Calculated properties

## Cs2PbThS4 (No. 10)
r²SCAN+rVV10 results
volume: 32 Å³ per atom

## ScNiIrSi2 (I-4m2)
r2SCAN meta-GGA results
plasma frequency: 3.51 eV
rms Fermi velocity: 3.99 ×10⁵ m/s
resistivity times mean free path: 18.4 ×10⁻¹⁶ Ω m²
lowest plasma frequency: 3.00 eV
highest plasma frequency: 4.36 eV
resistivity times mean free path along best axis: 13.4 ×10⁻¹⁶ Ω m²

## V12O29 (No. 2)
HSE06 hybrid DFT results
sizes of the largest moments within atomic spheres (V): 0.69 μB
sizes of the largest moments within atomic spheres (O): 0.11 μB

## MgIn2Sn (No. 123)
r2SCAN meta-GGA results
resistivity times mean free path along worst axis: 8.88 ×10⁻¹⁶ Ω m²

## BaCaFeF7 (No. 13)
r²SCAN+U results
elastic constant (C11): 99.6 GPa
elastic constant (C12): 48.7 GPa
elastic constant (C13): 41.7 GPa
elastic constant (C22): 89.1 GPa
elastic constant (C23): 41.0 GPa
elastic constant (C33): 127 GPa

## CrPd14In (P4/mmm)
r2SCAN meta-GGA results
net magnetic moment: 0.2 μB per atom

## Ag3GeO4 (No. 218)
r2SCAN meta-GGA results
mean Bader charge (Ag): 0.75 e
mean Bader charge (Ge): 2.39 e
mean Bader charge (O): -1.16 e

## Mg3Ga (No. 139)
r2SCAN meta-GGA results
mean Bader basin volume (Mg): 10.7 Å³
mean Bader basin volume (Ga): 48.9 Å³

## Rb2Ag2ZrS4 (No. 21)
r²SCAN+rVV10 results
hole mass (along a): 0.61 m_e
hole mass (along c): 0.67 m_e
hole mass (along b): 38 m_e

## TlLaS2 (No. 166)
r²SCAN+rVV10 results
volume: 29 Å³ per atom

## KTiVBr6 (No. 15)
r²SCAN+U+rVV10 results
quadrupole coupling size (Ti): 51.9 MHz
highest NQR line (Ti): 11.1 MHz
field gradient Vzz (V): 0.37 ×10²¹ V/m²
field gradient's asymmetry (V): 0.06
quadrupole coupling size (V): 0.460 MHz
highest NQR line (V): 0.099 MHz

## Sr4RhBr5 (No. 12)
r²SCAN+rVV10 results
energy above hull: 68 meV/atom
cohesive energy: 3.91 eV/atom
density: 4.15 g/cm³

## Eu2BN2Cl (No. 166)
r2SCAN meta-GGA results
interband onset: 0.93 eV
sunlight absorbed by an opaque piece: 82 %
daylight through a 10 nm film: 77 %
width of hyperbolic range: 0.00 eV
mean interband ε2 from 800 to 2500 nm: 2.2

## K2NaBiBr6 (P21/c)
r²SCAN+rVV10 results
electron density of states mass: 1.1 m_e
effective density of conduction states at 300 K: 3.1e+19 per cm³
distance to the next conduction band: 0.03 eV
hole mass: 12 m_e
hole density of states mass: 13 m_e
effective density of valence states at 300 K: 1.2e+21 per cm³

## ScHfCoRu (No. 216)
r2SCAN meta-GGA results
interband ε2 (3 eV): 17
interband ε2 (5 eV): 12

## ZnMn3Nb2O9 (No. 158)
r²SCAN+U results
shear modulus: 53.4 GPa
Young's modulus: 143 GPa
Poisson ratio: 0.34
density: 5.37 g/cm³
hydrostatic bulk modulus: 151 GPa
universal anisotropy index: 0.48

## TiRhPt (No. 194)
r2SCAN meta-GGA results
electrons per atom (filled shells, Ti 3d): 2.7
band centre from the Fermi level (filled shells, Ti 3d): -2.81 eV
electrons per atom (filled shells, Rh 4d): 8.4
band centre from the Fermi level (filled shells, Rh 4d): -2.96 eV
electrons per atom (filled shells, Pt 5d): 8.9
band centre from the Fermi level (filled shells, Pt 5d): -3.94 eV

## Mg2SiO4 (No. 164)
GW (G0W0@r²SCAN) results
theoretical band gap: 8.3 eV
observed: Mg2SiO4 (forsterite, Pnma): band gap 8.7 eV (300 K, normal-incidence specular reflectance)

## Tb3Cu3Sb4 (I-43d)
r2SCAN meta-GGA results
quadrupole coupling size (Sb): 221 MHz
highest NQR line (Sb): 66.4 MHz

## Y2BiIrO8 (Cmmm)
HSE06 hybrid DFT results
theoretical band gap: 2.3 eV

## Mg4In5Sn (No. 123)
r2SCAN meta-GGA results
width of hyperbolic range: 0.00 eV
mean interband ε2 from 800 to 2500 nm: 65

## Cs4Mg2PbSn (No. 38)
r2SCAN meta-GGA results
field gradient Vzz (Mg): -3.87 ×10²¹ V/m²
field gradient's asymmetry (Mg): 0.16
quadrupole coupling size (Mg): 18.6 MHz
highest NQR line (Mg): 5.55 MHz
field gradient Vzz (Pb): 10.8 ×10²¹ V/m²
field gradient's asymmetry (Pb): 0.44

## Mn2CoSn (No. 44)
r2SCAN meta-GGA results
shear modulus: 42.3 GPa
Young's modulus: 111 GPa
Poisson ratio: 0.32
density: 7.91 g/cm³
hydrostatic bulk modulus: 101 GPa
universal anisotropy index: 5.3

## Ba2N2S (No. 15)
r²SCAN+rVV10 results
nearest neighbours (N–N): 1.23 Å
nearest neighbours (Ba–N): 2.66 Å
nearest neighbours (Ba–S): 3.14 Å

## MnFe2Pt (No. 139)
r2SCAN meta-GGA results
states at Fermi level with spin-orbit coupling: 0.62 per eV per atom
cohesive energy with spin-orbit coupling: 4.62 eV/atom

## Zr3ON (No. 148)
r2SCAN meta-GGA results
shear modulus: 111 GPa
Young's modulus: 281 GPa
Poisson ratio: 0.26
density: 6.99 g/cm³
hydrostatic bulk modulus: 194 GPa
universal anisotropy index: 0.06

## ZrNi5Al2 (No. 139)
r2SCAN meta-GGA results
mean interband ε2 from 800 to 2500 nm: 30

## Ba2MnIrO6 (No. 225)
r²SCAN+U results
shear modulus: 66.1 GPa
Young's modulus: 170 GPa
Poisson ratio: 0.29
density: 7.55 g/cm³
hydrostatic bulk modulus: 132 GPa
universal anisotropy index: 0.21

## La3VN5 (No. 140)
r2SCAN meta-GGA results
elastic constant (C11): 196 GPa
elastic constant (C12): 81.2 GPa
elastic constant (C13): 98.5 GPa
elastic constant (C33): 256 GPa
elastic constant (C44): 71.7 GPa
elastic constant (C66): 35.9 GPa

## ZrRh3Ge2 (No. 194)
r2SCAN meta-GGA results
reflectance (450 nm): 48 %
reflectance (550 nm): 44 %
reflectance (633 nm): 44 %
reflectance (650 nm): 45 %

## Co8IrS8 (No. 225)
r2SCAN meta-GGA results
plasma frequency: 2.01 eV
rms Fermi velocity: 2.82 ×10⁵ m/s
resistivity times mean free path: 35.0 ×10⁻¹⁶ Ω m²

## Ti2MnFe3 (No. 194)
r2SCAN meta-GGA results
electrons per atom (filled shells, Ti 3d): 2.9
band centre from the Fermi level (filled shells, Ti 3d): -1.89 eV
electrons per atom (filled shells, Mn 3d): 5.8
band centre from the Fermi level (filled shells, Mn 3d): -2.19 eV
electrons per atom (filled shells, Fe 3d): 6.8
band centre from the Fermi level (filled shells, Fe 3d): -2.52 eV